Simulation summary

With PBEsol, we obtain for a Cu-for-Ca substitution in cubic inverse perovskite Ca3GeO (1 out of 21) a substitution energy of 2.84 eV.
Calculations on a Fe-for-Pd substitution in BaPdAg2In4 (R-3m) (1 out of 4) with BEEF-vdW (remark: doubtful: it includes the strain energy of another functional's geometry) yield a substitution energy of 1.64 eV.
Calculations on a Zr-for-Ta substitution in Ba2BiTaO6 (R-3) (1 out of 4) with PBEsol yield a substitution energy of 0.52 eV.
With SevenNet-l3i5 (machine-learned potential), we obtain for a Ge-for-Sn substitution in Hf4NiSn (P4/mcc) (1 out of 4) a substitution energy of -1.06 eV.
With HSE06, we obtain for La substituting for Ca (9-fold site) in Ca5Cu2Cd (Fmmm) (1 in 20) (remark: doubtful: it includes the strain energy of another functional's geometry) a substitution energy of 0.07 eV.
Calculations on a Ga-for-Al substitution (site 4 of 5) in La2AgAl7 (P4mm) (1 out of 28) with PET-MAD-S 1.6 (machine-learned potential) yield a substitution energy of -0.15 eV.
With SOGGA11, we obtain for a Fe-for-Ni substitution in Ni3Si (P63/mmc) (1 out of 18) (remark: doubtful: it includes the strain energy of another functional's geometry) a substitution energy of 0.30 eV.
Calculations on a Ca-for-Sc substitution (next to 6 Cl) in Sc7NiCl12 (R-3) (1 out of 14) with HSE06 yield a substitution energy of -1.42 eV.
With PET-OMat-S (machine-learned potential), we obtain for a Cu-for-Ni substitution in IrNi (R-3m) (1 out of 16) a substitution energy of 0.18 eV.
With PBEsol, we obtain for Pt substituting for Ag in AgP3O8 (C2/m) (1 in 4) a substitution energy of 2.99 eV.
Calculations on an As-for-Ti substitution in geikielite (MgTiO3) (1 out of 8) with r²SCAN yield a substitution energy of 7.45 eV.
Calculations on Mn substituting for Sn in Ta3Sn (Pm-3n) (1 in 8) with HSE06 yield a substitution energy of 2.83 eV.